3C-SiC (space group F-43m) doped with 3.0×10²¹ cm⁻³ In occupying 6.25% of the C sites, periodic dopants in charge state q = 0, undoped lattice parameters from r2SCAN, w/o SOC by TASK on r2SCAN geometries (remark: not checked against measurements; the valence band edge is ill-defined) -> computed mean energy of the 2nd-lowest spin-majority impurity band within the band gap above the VB edge 1.55 eV, computed lowest energy of the second-lowest majority-spin impurity band in the forbidden gap, measured from the valence-band maximum 1.09 eV, computed top of the second-lowest majority-spin impurity band in the band gap, measured from the valence-band maximum 1.99 eV, occupation of the second-lowest majority-spin in-gap impurity band 88 %, percentage of the second-lowest majority-spin gap impurity band residing on the In atom 32 %, percentage of the second-lowest-energy majority-spin dopant-induced gap band residing on atoms next to indium 24 %
GaN (space group P63mc) doped with 2.7×10²¹ cm⁻³ Sn (6.25% of the N sublattice), periodic dopants in charge state q = 0, undoped lattice parameters from r2SCAN, w/o SOC by HSE06 on r2SCAN geometries (remark: not checked against measurements) -> computed mean energy of the 2nd-lowest spin-majority impurity band within the band gap above the VB edge 1.73 eV, computed lowest energy of the second-lowest majority-spin impurity band in the forbidden gap, measured from the valence-band maximum 1.53 eV, computed top of the second-lowest majority-spin impurity band in the band gap, measured from the valence-band maximum 3.11 eV, occupation of the second-lowest majority-spin in-gap impurity band 94 %, percentage of the second-lowest majority-spin gap impurity band residing on the Sn atom 37 %, percentage of the second-lowest-energy majority-spin dopant-induced gap band residing on atoms next to tin 25 %
InAlP₂ in the P-4m2 structure with 6.25% substitution of Al by C (6.8×10²⁰ cm⁻³), long-range-ordered alloy, q = 0 dopant with periodic images, r2SCAN lattice of the undoped host, site point group m, no SOC by DFT (r2SCAN) (remark: not checked against measurements; another form is close in energy, and other methods may prefer it) -> computed mean energy of the 2nd-lowest spin-majority impurity band within the band gap above the VB edge 1.74 eV, computed lowest energy of the second-lowest majority-spin impurity band in the forbidden gap, measured from the valence-band maximum 1.56 eV, computed top of the second-lowest majority-spin impurity band in the band gap, measured from the valence-band maximum 1.88 eV, occupation of the second-lowest majority-spin in-gap impurity band 0.0 %, percentage of the second-lowest majority-spin gap impurity band residing on the C atom 13 %, percentage of the second-lowest-energy majority-spin dopant-induced gap band residing on atoms next to carbon 28 %
Cl-doped 2H-MoS₂ (P63/mmc) with 1% of S sites substituted (3.7×10²⁰ cm⁻³), 3D bulk layered phase, charge-neutral ordered dopants, undoped r2SCAN+rVV10 cell, dopant site with only a mirror plane (m), no spin-orbit by TASK on r2SCAN+rVV10 geometries (remark: not checked against measurements; another form is close in energy, and other methods may prefer it) -> computed mean energy of the 2nd-lowest spin-majority impurity band within the band gap above the VB edge 1.18 eV, computed lowest energy of the second-lowest majority-spin impurity band in the forbidden gap, measured from the valence-band maximum 1.12 eV, computed top of the second-lowest majority-spin impurity band in the band gap, measured from the valence-band maximum 1.24 eV, occupation of the second-lowest majority-spin in-gap impurity band 0.0 %, percentage of the second-lowest majority-spin gap impurity band residing on the Cl atom 4 %, percentage of the second-lowest-energy majority-spin dopant-induced gap band residing on atoms next to chlorine 44 %
4H polytype of SiC (P6₃mc) with vanadium substituted for 2.78% of its silicon atoms (1.3×10²¹ dopants per cm³), periodic supercell, dopant charge state q = 0, k site next to 4 C, undoped r2SCAN cell parameters, site point group C_s, SOC not included by TASK on r2SCAN geometries (remark: not checked against measurements; another form is close in energy, and other methods may prefer it) -> computed mean energy of the 2nd-lowest spin-majority impurity band within the band gap above the VB edge 1.98 eV, computed lowest energy of the second-lowest majority-spin impurity band in the forbidden gap, measured from the valence-band maximum 1.89 eV, computed top of the second-lowest majority-spin impurity band in the band gap, measured from the valence-band maximum 2.05 eV, occupation of the second-lowest majority-spin in-gap impurity band 0.0 %, percentage of the second-lowest majority-spin gap impurity band residing on the V atom 85 %, percentage of the second-lowest-energy majority-spin dopant-induced gap band residing on atoms next to vanadium 3 %